DFT results

Within r²SCAN, tetragonal Ag2InGaSe4 (silver indium gallium selenide) in I-4, #82 is found to have a ΔEf of -0.5 eV/atom.
Within r²SCAN, orthorhombic Hf-Zr-Ir compound HfZrIr in Pnma, #62 is found to have a ΔEf of -0.8 eV/atom.
Within r²SCAN, trigonal Mg-Zr-Cu compound Mg3ZrCu8 in P3m1, #156 is found to have a ΔEf of -0.1 eV/atom.
Within r²SCAN, orthorhombic HfZrO (hafnium zirconium oxide) in Pmn21, #31 is found to have a ΔEf of -1.9 eV/atom.